Calculated properties

When Cs3PdH3 (P4/mmm) is calculated with r²SCAN, the density is 4.17 g/cm³, the decomposition energy (negative if stable) is 44 meV/atom and the cohesive energy (E_coh) is 2.13 eV/atom.

When platinum(II,IV) oxide (Pm-3n) is calculated with r²SCAN, the ΔHf is -0.57 eV/atom. Experimentally, Pt3O4 (phase not stated) has a formation enthalpy of -171 kJ/mol.

We ran HSE06 on MgTl2S2 (P-3m1) and found that its computed direct gap Eg^dir is 2.37 eV.

When Heusler GaTiFe2 (compare: mixture) is calculated with RPBE, the bandgap computed using the RPBE functional is 0.00 eV.

When Hg2Au4Sm (I4/mmm) is calculated with r²SCAN, the density is 15.37 g/cm³ and the DOS at the Fermi level is 0.41 per eV per atom.

We ran r2SCAN+U on CoCa2O4 (Fd-3m) and found that its atomic volume is 13.2 Å3/atom.

When Dy2EuS4 (Pnma) is calculated with r²SCAN, the density is 6.00 g/cm³ and the decomposition energy (negative if stable) is -23 meV/atom.

We ran HSEsol on MgNaP (P-43m) and found that its computed bandgap energy is 2.47 eV.